Computed values

| crystal | symmetry | case | theory | result | experiment |
|---|---|---|---|---|---|
| rhombohedral BaSnO3 | R-3, rhombohedral | (11-20) facet, d_slab = 8.5 Å | r2SCAN+D3(BJ) | CBM depth below vacuum 2.7 eV | BaSnO3 (Pm-3m): electron affinity 3.91 eV |
| B1 PbSe | - | Li_Pb center, 1/16 substitution | DFT-r2SCAN | cell length a 6.132 Å; mean dopant-site bond length (CN = 6) 2.995 Å; ΔV/V (per-atom volumes) -2.183 % | - |